Crystal  Case  Theory  Remark  Result
interstitial H in amorphous Ga-Zn oxide (Ga:Zn = 1:1)  162-atom sample no. 5  HISS  a learned potential made the glass; the activation energy is too high, to judge by measurements  long-range migration barrier from the deepest site (charge +1) 1.11 eV
interstitial hydrogen in amorphous indium tungsten oxide (In:W = 14:1)  156-atom sample no. 5  DD-PBE0  a learned potential made the glass; the activation energy is too high, to judge by measurements on In-Ga-Zn oxides  long-range migration barrier from the deepest site (charge +1) 1.39 eV
an O vacancy in amorphous In-Ga-Zn oxide (In:Ga:Zn = 3:1:2)  168-atom sample no. 5  HSE06 (relaxed in HSE06)  a learned potential made the glass; not checked against measurements; the highest saddle's energy is only estimated  long-range migration barrier from the deepest site (charge +2) 1.09 eV